Simulation summary

formula	system	method	remark	250 °C desorption rate constant of the gaseous product, as log10(k/s⁻¹)	log10 γ (γ = reaction probability per collision) at 250 °C
amorphous SiO2 surface with an OH density of 4.1 nm⁻²	reaction Mo(CO)6 → Mo(CO)5* + CO at a full inhibitor layer of acetic acid (bound by AcOH + OH* → C2H3O2* + H2O; 3.4 per nm²), less one molecule per cell,, 10 Pa gas pressure, 1.45 nm² cell	transition-state theory on r2SCAN+rVV10	not checked against measurements; one patch of a glass that a learned potential made; the slab has a lower form; with estimated vibrations	12.4	-11.5